DFT results

Ga2AlP2As in I-4m2 | DFT-LDA | reciprocal of the direction-averaged inverse hole effective mass: 0.204 m_e